orthorhombic Pb$_3$MgS$_2$Se$_2$ (space group Pmm2), neutral lead-site vacancy (site 1 of 3), 32-atom cell by r2SCAN => mean outward NN displacement Δr around the defect 0.037 Å, maximum host-atom displacement 0.173 Å
rhombohedral La$_4$Te$_3$S (space group R$\bar{3}$m), neutral tellurium-site vacancy (site 2 of 2), 32-atom cell by r2SCAN => mean outward NN displacement Δr around the defect -0.032 Å, maximum host-atom displacement 0.084 Å